Simulation summary

Formula, System, Functional, Remark, Passivation reaction energy (negative if exothermic) exchanging atoms with O2 molecules and H2 molecules (Fermi level at mid-gap of GaAs) [eV], "Passivation reaction energy (negative if exothermic) from H2O, releasing 1/2 H2 (Fermi level at mid-gap of GaAs) [eV]"
As dangling bond (backed by two Ga and one Al) with added OH near the interface of Al2O3 on As-terminated GaAs(001), "1.0 Å into the GaAs from interface 2, the lower As-terminated (001) face of GaAs against Al2O3", r2SCAN meta-GGA, "one site in one model; the site was built around H, so may be tight; a lower structure may be missing; the passivant also bonds to other atoms; not checked against measurements", -2.83, -0.34